{"compound": "hexagonal Ca3PtGa3Sn2", "space_group": "P-62m, #189", "method": "r²SCAN", "5d-projected electron count per Pt site in the occupied bands": 9.1, "Pt 5d-band center vs. EF (occupied states) [eV]": -3.19, "4s-projected electron count per Ga site in the occupied bands": 1.2, "Ga 4s-band center vs. EF (occupied states) [eV]": -6.25, "4p-projected electron count per Ga site in the occupied bands": 2.4, "Ga 4p-band center vs. EF (occupied states) [eV]": -3.03}